TaAsI [P-6m2] by r²SCAN → electronic DOS in a window of about ±0.2 eV centered on the Fermi energy 0.416 states/eV per atom
SnSi4C5 [P3m1], at 1.5 GPa by PET-OMAD-S (machine-learned potential) → atomic volume 11 Å^3/atom
B2 YMg [Pm-3m] by r²SCAN → electronic DOS in a window of about ±0.2 eV centered on the Fermi energy 1.136 states/eV per atom, average Fermi velocity 3.570 10⁵ m/s, Voigt–Reuss–Hill shear modulus 27.38 GPa, Young's modulus E in the Hill approximation 68.09 GPa, single-crystal elastic constant C11 61.11 GPa, single-crystal elastic constant C12 35.78 GPa [observed: shear modulus = 26.8 GPa (Voigt average from measured stiffnesses), C11 = 53.3 GPa, C12 = 36.4 GPa]
FeMn3P4 [Pm] by GGA-PBE → distance from iron to the closest atom in its first coordination shell 2.234 Å, longest Fe bond length in the first coordination shell 2.360 Å